Crystal & Space group & System & Method & Remark & Result \\
\hline
orthorhombic V₃SiC (110) surface & Cmcm, orthorhombic & thickness t = 11.5 Å & HISS & - & density of states within about 0.2 eV of the Fermi energy 0.404 states/eV per atom \\
monoclinic Al₂Cu₃Au₂ (001) surface & C2/m, monoclinic & thickness t = 6.3 Å & r2SCAN & - & density of states within about 0.2 eV of the Fermi energy 0.421 states/eV per atom \\
hexagonal In₃Pd₂Ca₃Ge (101̄0) surface & P6̄2m, hexagonal & thickness t = 19.7 Å & HSE12s & - & density of states within about 0.2 eV of the Fermi energy 0.303 states/eV per atom \\
hexagonal Mg₃Ca (101̄1) surface & P6₃/mmc, hexagonal & thickness t = 7.9 Å & HISS & - & density of states within about 0.2 eV of the Fermi energy 0.627 states/eV per atom \\
tetragonal GaNiV (110) surface & I4mm, tetragonal & thickness t = 15.1 Å & vdW-DF3-opt1 & - & density of states within about 0.2 eV of the Fermi energy 0.856 states/eV per atom \\
orthorhombic ZnAu₄Ge (010) surface & Fddd, orthorhombic & thickness t = 4.5 Å & r2SCAN & - & density of states within about 0.2 eV of the Fermi energy 0.381 states/eV per atom \\
orthorhombic WScO₄ (010) surface & Cmmm, orthorhombic & thickness t = 6.9 Å & r2SCAN & - & density of states within about 0.2 eV of the Fermi energy 0.561 states/eV per atom \\
triclinic SbP & P1̄, triclinic & isolated sheet, 1 monolayer & LDA & - & density of states within about 0.2 eV of the Fermi energy 0.127 states/eV per atom \\
tetragonal AgPd₂Sc₂ (100) surface & P4/mbm, tetragonal & thickness t = 11.0 Å & SOGGA & doubtful & density of states within about 0.2 eV of the Fermi energy 0.704 states/eV per atom \\
hexagonal CuAgSr (112̄0) surface & P6̄m2, hexagonal & thickness t = 13.4 Å & LDA & - & density of states within about 0.2 eV of the Fermi energy 0.377 states/eV per atom \\
orthorhombic Al₆CuCo₅ (010) surface & Cmmm, orthorhombic & thickness t = 18.2 Å & r2SCAN & doubtful: the run may have ended in a false, metastable or unconverged electronic or spin state & density of states within about 0.2 eV of the Fermi energy 0.416 states/eV per atom; DOS spin polarization near EF 20.17 %; maximum site-projected spin moment 0.994 μ_B \\
monoclinic AgPdS₄ (010) surface & P2/c, monoclinic & thickness t = 7.7 Å & PBEsol & - & density of states within about 0.2 eV of the Fermi energy 0.574 states/eV per atom \\